We ran BLYP on the (11-20) surface plane of Na4AgCl5 [#166] (5.9 Å thick) and found that its ionization potential is 4.7 eV.
We ran HSE06+D3 on a nanosheet of As2OS2 [#1] (1 monolayer) and found that its ionization potential is 6.2 eV.